{"formula": "ordered Ge0.75Sn0.25", "sg": "P3m1, #156", "xc": "PBE", "ρ [g/cm³]": 5.183, "mean nearest-neighbour (NN) spacing [Å]": 2.568, "lattice parameter a [Å]": 4.208, "unit-cell parameter c [Å]": 14.07, "mean distance d_avg of the 4 nearest atoms from the Sn site [Å]": 2.742}
{"formula": "YInN2", "sg": "C2/m, #12", "xc": "PBE", "ρ [g/cm³]": 6.885, "mean nearest-neighbour (NN) spacing [Å]": 2.372, "lattice parameter a [Å]": 17.65, "lattice parameter b [Å]": 3.416, "unit-cell parameter c [Å]": 5.871, "∠(a, c) of the conventional cell [deg]": 108.7}
{"formula": "KMo2Mn2O10", "sg": "C2/m, #12", "xc": "PBE+U", "lattice parameter a [Å]": 10.12, "lattice parameter b [Å]": 6.176, "unit-cell parameter c [Å]": 8.683, "∠(a, c) of the conventional cell [deg]": 115.9}
{"formula": "NbZrS2Te2", "case": "2D slab, -1.2% equibiaxial in-plane strain", "xc": "PBEsol", "theoretical bandgap energy [eV]": 0.0}
{"formula": "Co2Ni3CuAl6", "sg": "Cm", "case": "-1.5% uniaxial strain along [001]", "xc": "EAM (force field)", "strain energy E_s [meV atom⁻¹]": 0.631, "axial stress under uniaxial loading (tensile positive) [GPa]": -1.146}
{"formula": "PdPtTe2Se2", "sg": "P2/m", "xc": "PBEsol", "theoretical bandgap energy [eV]": 0.0}
{"formula": "InCuH2O2", "sg": "P-4m2", "case": "at 4 GPa", "xc": "PBE", "lattice parameter a [Å]": 4.772, "unit-cell parameter c [Å]": 2.813, "ρ [g/cm³]": 5.505, "mean nearest-neighbour (NN) spacing [Å]": 1.454, "minimum first-shell coordination distance d_min of In [Å]": 2.393, "d_max from In to its first coordination shell [Å]": 2.902}
{"formula": "AuBiPI", "sg": "R3m", "xc": "LDA", "lowest zone-centre optic mode frequency (negative when imaginary) [cm⁻¹]": 53.77}
{"formula": "MoTi2Al6", "sg": "C222, #21", "xc": "PET-OMat-S (machine-learned potential)", "lowest zone-centre optic mode frequency (negative when imaginary) [cm⁻¹]": -79.99}
{"formula": "SnSi4C5", "sg": "R3m", "xc": "SevenNet-l3i5 (machine-learned potential)", "stiffness matrix element C44 [GPa]": 95.73}
{"formula": "YMn3V3Ge6", "sg": "P6mm, #183", "xc": "PET-OMat-S (machine-learned potential)", "bulk elastic modulus [GPa]": 136}
{"formula": "ZrTaWC3", "sg": "P3m1, #156", "xc": "PBEsol", "theoretical bandgap energy [eV]": 0.0}